Task: estimate the DFT-PBEsol result for normal spinel Al2MgO4 (-1.5% biaxial strain in the (001) plane).
Answer: elastic strain energy 3.590 meV per atom and direction-averaged in-plane stress σip (positive for tension) -3.887 GPa

Q: What does MACE-MPA-0 (machine-learned potential) give for monoclinic CO6Si2 in C2, monoclinic?
A: The VRH shear modulus G is 68.37 GPa, the E_VRH is 163.5 GPa, the VRH Poisson's ratio is 0.196, the polycrystalline longitudinal sound velocity is 8.000 km s⁻¹, the vt (polycrystal) is 4.920 km s⁻¹ and the Debye temperature ΘD from the average sound velocity is 732.9 K.

Task: estimate the LDA+U result for hexagonal AgMnO2 in P63/mmc, hexagonal.
Answer: net spin moment 1.00 μ_B/atom

Task: estimate the DFT-PBE result for rhombohedral CGeSi2 in R3m, rhombohedral (+1% uniaxial strain along [0001], other dimensions held).
Answer: average DOS within approximately ±0.2 eV of the Fermi level 0.227 states/eV per atom